{"formula": "surface reaction CH2C(O)CHC(CH2)O* + O* ⟶ CH2C(O)CHC(CH)O* + OH* on the Ru(0001) slab", "xc": "harmonic transition-state theory on RPBE//rev-vdW-DF2", "log10 of the forward reaction rate per site in s⁻¹ at unit coverages and 200 °C": -6.3, "log10 of the forward reaction rate per site in s⁻¹ at unit coverages and 300 °C": -2.9, "log10 of the forward reaction rate per site in s⁻¹ at unit coverages and 400 °C": -0.5, "log10 kb (s⁻¹ per site, unit coverages) at 300 °C": 7.0}
{"formula": "reaction Mo(CH2CHCH2)Cp(CO)2* → Mo(CH2CHCH2)(CO)2* + (Cp)* on Mo(110) precovered with 4.6 NH per nm²", "case": "slab area 1.75 × 10⁻¹⁴ cm² per cell", "xc": "harmonic transition-state theory on r2SCAN+rVV10//rev-vdW-DF2", "remark": "the same calculation in rev-vdW-DF2 missed its lab check on clean surfaces' barriers; a lower path may have been missed; only an estimate, as no saddle converged; may be too fast, as any rise to the separated fragments isn't counted; DFT didn't follow the whole path", "decadic logarithm of the forward rate coefficient in s⁻¹ at 200 °C": -10.6, "decadic logarithm of the forward rate coefficient in s⁻¹ at 300 °C": -6.4, "decadic logarithm of the forward rate coefficient in s⁻¹ at 400 °C": -3.5, "log10 of the unblocked reaction probability per gas-surface encounter at 300 °C (no blocking by the layer)": 0.0}